Simulation summary

amorphous InGaZnO4 generated with a cooling rate of 270 K/ps, O atom (neighbours Ga at 1.92 Å (which has 5 O), Zn at 1.94 Å (4 O), Zn at 2.08 Å (5 O), In at 2.36 Å (6 O)), defect-free, quenched sample 7, 1 eV broadening, energy scale calibrated to ZnO's measured peak by r2SCAN with a full core hole (remark: not checked against measurements; a learned potential made the glass) → O K-edge XANES peak height (absolute cross section, peak 1 of 3) 1.10 Mb, oxygen K-edge photoabsorption cross section at peak 2 of 3 0.72 Mb, maximum cross-section of the 3rd of 3 peaks in the O K-edge absorption spectrum 0.66 Mb
a-In–Ga–Zn–O with cation ratio In:Ga:Zn = 1:2:1, O atom (of a hydroxyl; neighbours Ga at 1.90 Å (which has 4 O), Ga at 1.95 Å (5 O); H at 0.967 Å; 0.97 Å from the defect) at interstitial H (charge +1; as a hydroxyl; nearest metals Ga at 2.4 Å, Ga at 2.5 Å, Zn at 2.9 Å, In at 3.1 Å and Ga at 3.2 Å), 1 eV broadening, energy scale calibrated to ZnO's measured peak by r2SCAN with half a core hole (remark: not checked against measurements; a learned potential made the glass) → O K-edge XANES peak height (absolute cross section, peak 1 of 2) 1.48 Mb, oxygen K-edge photoabsorption cross section at peak 2 of 2 0.47 Mb
amorphous oxide of In and Ga in the atomic ratio 1:1, O atom (neighbours Ga at 1.86 Å (which has 4 O), In at 2.09 Å (5 O), In at 2.12 Å (6 O)), defect-free, quenched sample 8, 1 eV broadening, energy scale calibrated to ZnO's measured peak by LAK with a full core hole on r2SCAN geometries (remark: not checked against measurements; a learned potential made the glass) → O K-edge XANES peak height (absolute cross section, peak 1 of 4) 1.02 Mb, oxygen K-edge photoabsorption cross section at peak 2 of 4 0.90 Mb, maximum cross-section of the 3rd of 4 peaks in the O K-edge absorption spectrum 0.53 Mb, O K-edge absorption cross section at the 4th of 4 peaks 0.34 Mb
amorphous oxide of In and Ga in the atomic ratio 1:2, O atom (neighbours Ga at 1.84 Å (which has 4 O), Ga at 1.84 Å (4 O), Ga at 1.89 Å (5 O)), defect-free, quenched sample 3, 1 eV broadening, energy scale calibrated to ZnO's measured peak by r2SCAN with a full core hole (remark: not checked against measurements; a learned potential made the glass) → O K-edge XANES peak height (absolute cross section, peak 1 of 2) 1.33 Mb, oxygen K-edge photoabsorption cross section at peak 2 of 2 0.34 Mb
amorphous oxide of In and Ga in the atomic ratio 1:5, O atom (neighbours Ga at 1.86 Å (which has 4 O), Ga at 1.94 Å (6 O), In at 2.13 Å (6 O)), defect-free, quenched sample 8, 1 eV broadening, energy scale calibrated to ZnO's measured peak by r2SCAN with half a core hole (remark: not checked against measurements; a learned potential made the glass) → O K-edge XANES peak height (absolute cross section, peak 1 of 4) 0.81 Mb, oxygen K-edge photoabsorption cross section at peak 2 of 4 1.20 Mb, maximum cross-section of the 3rd of 4 peaks in the O K-edge absorption spectrum 0.48 Mb, O K-edge absorption cross section at the 4th of 4 peaks 0.43 Mb
amorphous oxide of Ga and Zn in the atomic ratio 1:2, O atom (neighbours Zn at 1.94 Å (which has 4 O), Zn at 1.95 Å (4 O), Zn at 1.96 Å (4 O), Zn at 2.10 Å (5 O)), defect-free, quenched sample 3, 1 eV broadening, energy scale calibrated to ZnO's measured peak by r2SCAN with half a core hole (remark: not checked against measurements; a learned potential made the glass) → O K-edge XANES peak height (absolute cross section, peak 1 of 2) 1.42 Mb, oxygen K-edge photoabsorption cross section at peak 2 of 2 0.51 Mb
a-In–Ga–Zn–O with cation ratio In:Ga:Zn = 1:1:4, O atom (of a hydroxyl; neighbours Zn at 2.03 Å (which has 5 O), Zn at 2.06 Å (4 O), In at 2.33 Å (6 O); H at 0.997 Å; 1.0 Å from the defect) at interstitial H (charge +1; as a hydroxyl; nearest metals Zn at 2.4 Å, In at 2.5 Å, Zn at 2.5 Å, In at 2.6 Å and Zn at 2.7 Å), 1 eV broadening, energy scale calibrated to ZnO's measured peak by r2SCAN with half a core hole (remark: not checked against measurements; a learned potential made the glass; includes a lasting rearrangement of the glass) → O K-edge XANES peak cross-section (only peak) 1.50 Mb
amorphous oxide of In and Zn in the atomic ratio 1:1, O atom (neighbours Zn at 1.94 Å (which has 4 O), Zn at 2.04 Å (4 O), In at 2.17 Å (6 O), In at 2.45 Å (4 O); 3.85 Å from the defect) at an O vacancy (charge 0; the missing O was bonded to 1 In and 2 Zn; nearest metals Zn at 1.7 Å, In at 1.8 Å, Zn at 2.3 Å, Zn at 3.4 Å and Zn at 3.5 Å), 1 eV broadening, energy scale calibrated to ZnO's measured peak by r2SCAN with half a core hole (remark: not checked against measurements; a learned potential made the glass; the structure isn't a minimum in HSE06) → O K-edge XANES peak height (absolute cross section, peak 1 of 3) 0.99 Mb, oxygen K-edge photoabsorption cross section at peak 2 of 3 0.98 Mb, maximum cross-section of the 3rd of 3 peaks in the O K-edge absorption spectrum 0.43 Mb
amorphous In-Ga-Zn oxide (In:Ga:Zn = 1:4:1), mean spectrum of 8 random O atoms, defect-free, quenched sample 7, 1 eV broadening, energy scale calibrated to ZnO's measured peak by LAK with a full core hole on r2SCAN geometries (remark: not checked against measurements; a learned potential made the glass) → O K-edge XANES peak cross-section (only peak) 0.94 Mb
amorphous oxide of In and Zn in the atomic ratio 1:5, O atom (of a hydroxyl; neighbours Zn at 1.99 Å (which has 4 O), Zn at 2.15 Å (4 O), Zn at 2.18 Å (5 O); H at 0.997 Å; 1.0 Å from the defect) at interstitial H (charge +1; as a hydroxyl; nearest metals Zn at 2.2 Å, Zn at 2.4 Å, Zn at 2.6 Å, Zn at 2.7 Å and In at 2.8 Å), 1 eV broadening, energy scale calibrated to ZnO's measured peak by LAK with a full core hole on r2SCAN geometries (remark: not checked against measurements; a learned potential made the glass) → O K-edge XANES peak height (absolute cross section, peak 1 of 2) 1.48 Mb, oxygen K-edge photoabsorption cross section at peak 2 of 2 1.16 Mb
amorphous oxide of Ga and Zn in the atomic ratio 1:1, O atom (neighbours Ga at 1.83 Å (which has 4 O), Ga at 1.88 Å (4 O), Ga at 2.11 Å (5 O)), defect-free, quenched sample 7, 1 eV broadening, energy scale calibrated to ZnO's measured peak by r2SCAN with half a core hole (remark: not checked against measurements; a learned potential made the glass) → O K-edge XANES peak height (absolute cross section, peak 1 of 3) 1.24 Mb, oxygen K-edge photoabsorption cross section at peak 2 of 3 0.78 Mb, maximum cross-section of the 3rd of 3 peaks in the O K-edge absorption spectrum 0.42 Mb
a-In–Ga–Zn–O with cation ratio In:Ga:Zn = 2:2:1, O atom (neighbours Ga at 1.83 Å (which has 4 O), Zn at 1.99 Å (4 O), In at 2.18 Å (6 O)), defect-free, quenched sample 8, 1 eV broadening, energy scale calibrated to ZnO's measured peak by LAK with a full core hole on r2SCAN geometries (remark: not checked against measurements; a learned potential made the glass) → O K-edge XANES peak height (absolute cross section, peak 1 of 2) 0.93 Mb, oxygen K-edge photoabsorption cross section at peak 2 of 2 0.77 Mb
amorphous oxide of Ga and Zn in the atomic ratio 5:1, O atom (neighbours Ga at 1.85 Å (which has 4 O), Ga at 1.88 Å (4 O), Ga at 1.93 Å (4 O); 2.43 Å from the defect) at an O vacancy (charge +2; the missing O was bonded to 3 Ga; nearest metals Ga at 2.0 Å, Ga at 2.1 Å, Ga at 2.7 Å, Ga at 2.7 Å and Zn at 3.2 Å), 1 eV broadening, energy scale calibrated to ZnO's measured peak by LAK with a full core hole on r2SCAN geometries (remark: not checked against measurements; a learned potential made the glass) → O K-edge XANES peak height (absolute cross section, peak 1 of 2) 1.27 Mb, oxygen K-edge photoabsorption cross section at peak 2 of 2 0.95 Mb
a-In–Ga–Zn–O with cation ratio In:Ga:Zn = 2:3:1, O atom (neighbours Ga at 1.81 Å (which has 4 O), Ga at 1.85 Å (3 O), In at 2.24 Å (6 O); 3.26 Å from the defect) at an O vacancy (charge 0; the missing O was bonded to 1 In and 2 Ga; nearest metals Ga at 1.7 Å, Ga at 1.8 Å, In at 2.6 Å, In at 3.2 Å and Zn at 3.5 Å), 1 eV broadening, energy scale calibrated to ZnO's measured peak by LAK with a full core hole on r2SCAN geometries (remark: not checked against measurements; a learned potential made the glass) → O K-edge XANES peak height (absolute cross section, peak 1 of 2) 0.81 Mb, oxygen K-edge photoabsorption cross section at peak 2 of 2 1.00 Mb
amorphous Ga-Zn oxide (Ga:Zn = 2:1), O atom (neighbours Ga at 1.83 Å (which has 5 O), Ga at 1.85 Å (4 O), Zn at 1.99 Å (4 O)), defect-free, quenched sample 4, 1 eV broadening, energy scale calibrated to ZnO's measured peak by r2SCAN with half a core hole (remark: not checked against measurements; a learned potential made the glass) → O K-edge XANES peak height (absolute cross section, peak 1 of 3) 0.83 Mb, oxygen K-edge photoabsorption cross section at peak 2 of 3 1.24 Mb, maximum cross-section of the 3rd of 3 peaks in the O K-edge absorption spectrum 0.54 Mb
amorphous In-Ga-Zn oxide (In:Ga:Zn = 1:1:2), O atom (of a hydroxyl; neighbours Ga at 1.85 Å (which has 4 O), In at 2.16 Å (5 O); H at 0.990 Å; 0.99 Å from the defect) at interstitial H (charge +1; as a hydroxyl; nearest metals Ga at 2.4 Å, Ga at 2.6 Å, In at 2.8 Å, Zn at 3.1 Å and In at 3.3 Å), 1 eV broadening, energy scale calibrated to ZnO's measured peak by r2SCAN with a full core hole (remark: not checked against measurements; a learned potential made the glass) → O K-edge XANES peak height (absolute cross section, peak 1 of 2) 0.86 Mb, oxygen K-edge photoabsorption cross section at peak 2 of 2 1.25 Mb
amorphous oxide of In and Ga in the atomic ratio 3:1, O atom (neighbours Ga at 2.04 Å (which has 5 O), In at 2.15 Å (6 O), In at 2.18 Å (6 O), In at 2.22 Å (6 O)), defect-free, quenched sample 5, 1 eV broadening, energy scale calibrated to ZnO's measured peak by r2SCAN with a full core hole (remark: not checked against measurements; a learned potential made the glass) → O K-edge XANES peak height (absolute cross section, peak 1 of 3) 1.19 Mb, oxygen K-edge photoabsorption cross section at peak 2 of 3 0.59 Mb, maximum cross-section of the 3rd of 3 peaks in the O K-edge absorption spectrum 0.84 Mb
amorphous In-Zn oxide (In:Zn = 5:1), O atom (neighbours Zn at 2.09 Å (which has 4 O), In at 2.11 Å (5 O), In at 2.16 Å (5 O), In at 2.21 Å (6 O)), defect-free, quenched sample 6, 1 eV broadening, energy scale calibrated to ZnO's measured peak by r2SCAN with a full core hole (remark: not checked against measurements; a learned potential made the glass) → O K-edge XANES peak height (absolute cross section, peak 1 of 3) 0.97 Mb, oxygen K-edge photoabsorption cross section at peak 2 of 3 0.92 Mb, maximum cross-section of the 3rd of 3 peaks in the O K-edge absorption spectrum 0.92 Mb
a-In–Ga–Zn–O with cation ratio In:Ga:Zn = 3:2:1, O atom (neighbours Ga at 2.07 Å (which has 5 O), In at 2.13 Å (6 O), In at 2.16 Å (6 O), In at 2.27 Å (6 O)), defect-free, quenched sample 7, 1 eV broadening, energy scale calibrated to ZnO's measured peak by LAK with a full core hole on r2SCAN geometries (remark: not checked against measurements; a learned potential made the glass) → O K-edge XANES peak height (absolute cross section, peak 1 of 2) 0.98 Mb, oxygen K-edge photoabsorption cross section at peak 2 of 2 0.82 Mb
amorphous oxide of In and Zn in the atomic ratio 1:2, O atom (neighbours Zn at 1.94 Å (which has 4 O), Zn at 2.03 Å (3 O), In at 2.11 Å (5 O), Zn at 2.22 Å (5 O); 3.25 Å from the defect) at an O vacancy (charge 0; the missing O was bonded to 3 In and 2 Zn; nearest metals Zn at 1.6 Å, In at 1.9 Å, In at 2.4 Å, Zn at 2.4 Å and In at 2.7 Å), 1 eV broadening, energy scale calibrated to ZnO's measured peak by LAK with a full core hole on r2SCAN geometries (remark: not checked against measurements; a learned potential made the glass; includes a lasting rearrangement of the glass) → O K-edge XANES peak height (absolute cross section, peak 1 of 2) 0.93 Mb, oxygen K-edge photoabsorption cross section at peak 2 of 2 0.62 Mb
a-In–Ga–Zn–O with cation ratio In:Ga:Zn = 5:1:3, O atom (neighbours Zn at 2.11 Å (which has 5 O), In at 2.11 Å (5 O), Zn at 2.12 Å (5 O), In at 2.21 Å (6 O)), defect-free, quenched sample 5, 1 eV broadening, energy scale calibrated to ZnO's measured peak by r2SCAN with a full core hole (remark: not checked against measurements; a learned potential made the glass) → O K-edge XANES peak height (absolute cross section, peak 1 of 3) 0.88 Mb, oxygen K-edge photoabsorption cross section at peak 2 of 3 0.74 Mb, maximum cross-section of the 3rd of 3 peaks in the O K-edge absorption spectrum 0.39 Mb
amorphous In-Zn oxide (In:Zn = 1:3), O atom (neighbours Zn at 1.96 Å (which has 4 O), Zn at 2.01 Å (4 O), Zn at 2.12 Å (5 O), In at 2.13 Å (5 O)), defect-free, quenched sample 7, 1 eV broadening, energy scale calibrated to ZnO's measured peak by r2SCAN with half a core hole (remark: not checked against measurements; a learned potential made the glass) → O K-edge XANES peak height (absolute cross section, peak 1 of 2) 1.26 Mb, oxygen K-edge photoabsorption cross section at peak 2 of 2 0.43 Mb
amorphous oxide of Ga and Zn in the atomic ratio 1:5, O atom (neighbours Zn at 1.93 Å (which has 4 O), Zn at 1.98 Å (4 O), Zn at 1.99 Å (3 O), Zn at 2.23 Å (4 O); 3.94 Å from the defect) at an O vacancy (charge +2; the missing O was bonded to 4 Zn; nearest metals Zn at 2.0 Å, Zn at 2.2 Å, Zn at 2.6 Å, Zn at 2.9 Å and Zn at 3.3 Å), 1 eV broadening, energy scale calibrated to ZnO's measured peak by r2SCAN with a full core hole (remark: not checked against measurements; a learned potential made the glass) → O K-edge XANES peak height (absolute cross section, peak 1 of 5) 1.20 Mb, oxygen K-edge photoabsorption cross section at peak 2 of 5 0.68 Mb, maximum cross-section of the 3rd of 5 peaks in the O K-edge absorption spectrum 0.64 Mb, O K-edge absorption cross section at the 4th of 5 peaks 0.50 Mb, O K-edge absorption cross section at the 5th of 5 peaks 0.52 Mb
a-In–Ga–Zn–O with cation ratio In:Ga:Zn = 1:3:2, O atom (of a hydroxyl; neighbours Zn at 1.95 Å (which has 5 O), In at 2.10 Å (6 O); H at 0.983 Å; 0.98 Å from the defect) at interstitial H (charge +1; as a hydroxyl; nearest metals Zn at 2.3 Å, In at 2.6 Å, Ga at 2.8 Å, Zn at 2.9 Å and Ga at 2.9 Å), 1 eV broadening, energy scale calibrated to ZnO's measured peak by r2SCAN with a full core hole (remark: not checked against measurements; a learned potential made the glass; includes a lasting rearrangement of the glass) → O K-edge XANES peak cross-section (only peak) 1.44 Mb
a-In–Ga–Zn–O with cation ratio In:Ga:Zn = 3:1:1, O atom (neighbours Ga at 1.92 Å (which has 5 O), In at 2.08 Å (4 O), Zn at 2.09 Å (5 O), In at 2.22 Å (6 O)), defect-free, quenched sample 8, 1 eV broadening, energy scale calibrated to ZnO's measured peak by r2SCAN with a full core hole (remark: not checked against measurements; a learned potential made the glass) → O K-edge XANES peak height (absolute cross section, peak 1 of 3) 1.17 Mb, oxygen K-edge photoabsorption cross section at peak 2 of 3 0.99 Mb, maximum cross-section of the 3rd of 3 peaks in the O K-edge absorption spectrum 0.50 Mb
a-In–Ga–Zn–O with cation ratio In:Ga:Zn = 2:1:1, O atom (neighbours Ga at 1.85 Å (which has 4 O), Zn at 1.99 Å (4 O), In at 2.12 Å (6 O), In at 2.33 Å (5 O)), defect-free, quenched sample 5, 1 eV broadening, energy scale calibrated to ZnO's measured peak by r2SCAN with a full core hole (remark: not checked against measurements; a learned potential made the glass) → O K-edge XANES peak height (absolute cross section, peak 1 of 2) 1.12 Mb, oxygen K-edge photoabsorption cross section at peak 2 of 2 0.96 Mb
amorphous oxide of In and Zn in the atomic ratio 2:1, O atom (of a hydroxyl; neighbours Zn at 2.00 Å (which has 4 O), In at 2.18 Å (6 O), In at 2.26 Å (6 O); H at 1.011 Å; 1.01 Å from the defect) at interstitial H (charge +1; as a hydroxyl; nearest metals Zn at 2.3 Å, In at 2.6 Å, In at 2.7 Å, In at 2.8 Å and In at 2.8 Å), 1 eV broadening, energy scale calibrated to ZnO's measured peak by LAK with a full core hole on r2SCAN geometries (remark: not checked against measurements; a learned potential made the glass) → O K-edge XANES peak height (absolute cross section, peak 1 of 2) 0.86 Mb, oxygen K-edge photoabsorption cross section at peak 2 of 2 1.24 Mb
amorphous In-Ga-Zn oxide (In:Ga:Zn = 2:1:3), O atom (neighbours In at 2.03 Å (which has 6 O), In at 2.19 Å (6 O), In at 2.20 Å (6 O), In at 2.35 Å (5 O)), defect-free, quenched sample 2, 1 eV broadening, energy scale calibrated to ZnO's measured peak by r2SCAN with a full core hole (remark: not checked against measurements; a learned potential made the glass) → O K-edge XANES peak height (absolute cross section, peak 1 of 3) 1.17 Mb, oxygen K-edge photoabsorption cross section at peak 2 of 3 0.82 Mb, maximum cross-section of the 3rd of 3 peaks in the O K-edge absorption spectrum 0.64 Mb
a-In–Ga–Zn–O with cation ratio In:Ga:Zn = 4:2:3, O atom (neighbours Ga at 1.86 Å (which has 4 O), Ga at 1.88 Å (5 O), Zn at 2.04 Å (5 O), Ga at 2.31 Å (5 O)), defect-free, quenched sample 6, 1 eV broadening, energy scale calibrated to ZnO's measured peak by LAK with a full core hole on r2SCAN geometries (remark: not checked against measurements; a learned potential made the glass) → O K-edge XANES peak height (absolute cross section, peak 1 of 2) 1.29 Mb, oxygen K-edge photoabsorption cross section at peak 2 of 2 0.80 Mb